Calculated properties

[LDA] Ca4 O3 Se1 (#221) (remark: doubtful: the cell and its end members may not have kept one structure): mixing energy relative to CaO and CaSe in the Fm-3m structure = 406.6 meV atom⁻¹
[PBEsol] Ca2 O1 Se1 (#123) (remark: doubtful: the cell and its end members may not have kept one structure): mixing energy relative to CaO and CaSe in the Fm-3m structure = 411.4 meV atom⁻¹
[PBEsol] Ca4 O1 Se3 (#221) (remark: doubtful: the cell and its end members may not have kept one structure): mixing energy relative to CaO and CaSe in the Fm-3m structure = 258.6 meV atom⁻¹